Task: estimate the SevenNet-l3i5+D3(BJ) (machine-learned potential) result for beta-P<sub>4</sub>S<sub>5</sub> (+1.8% shear, axes [100] and [010]) (remark: doubtful: it relaxed to a cell whose proportions differ from the given one's by over 8%).
Answer: E(ε) − E(0) 0.187 meV per atom and τ 0.151 GPa